| formula | functional | closest Cu separation at the diffusion saddle point (lowest-barrier hop) [Å] | adatom height at the transition state of the easiest hop, relative to the clean surface's outermost atom [Å] | Bader charge at the saddle point of the lowest-barrier hop [e] | abs(μ_spin) on the adatom (Hirshfeld, easiest-hop saddle) [Bohr magnetons] |
|---|---|---|---|---|---|
| single Ru adatom on 3% biaxially tensile-strained Cu(110) | r²SCAN+rVV10 | 2.39 | 1.11 | -0.03 | 2.29 |